Simulation summary

Within GLLB-SC, Sr2SeTe (No. 166) is found to have a calculated direct band gap of 4.231 eV. Within r²SCAN, In4Ga2P3As3 (P3m1) (at 4 GPa) (remark: without LO-TO splitting) is found to have a top zone-centre optical mode of 387 cm-1.